Computed values

Compound & Theory & Energy of reaction [kJ/mol] & Singlet-triplet energy difference of the attacking reactant [kJ/mol] \\
\hline
H$_3$Si-SiH$_3$ bond activation by insertion of Al(NH$_2$) & OrbMol (a learned potential, on PBE0 structures) & -84.72 & 130.87 \\